Computed values

the bcc Mo(110) / 3.6 F atoms per nm² / bcc Mo(110) junction, listed from the bottom up, close-packed rows parallel by r²SCAN + Landauer transport (remark: this method missed its lab check on sharp joins of pure metals; an idealized interface) -> RA 0.384 fΩ m², average probability of electron reflection 30.7 %, Landauer conductance per unit area 0.8008 ×10¹⁵ S/m²
scission of surface-bound Rh(C2H5)Cl2 into surface-bound RhCl2 and C2H5 on the Al/Rh termination of RhAl(110) by rev-vdW-DF2 (remark: this method missed its lab check) -> activation energy from the adsorbed reactant 0.83 eV
gamma-MoC (P-6m2, #187), r2SCAN-optimized geometry by r²SCAN with spin–orbit coupling + Boltzmann transport with a constant mean free path (remark: the same calculation in r2SCAN missed its lab check) -> apparent carrier concentration from the magnitude of the mean Hall coefficient at 295 K 1.34 ×10²² cm⁻³, μ_H(295 K) per nm of mean free path 2.68 cm2/V·s
elementary step SiHN(C(CH3)(NCH3))(CH3)* → SiH* + Me-amd* on CoSi(100) with mixed Co/Si termination, Me-amd: N,N'-dimethylacetamidinate by optB88-vdW//rev-vdW-DF2 (remark: the same calculation in rev-vdW-DF2 missed its lab check) -> activation energy from the adsorbed reactant 0.07 eV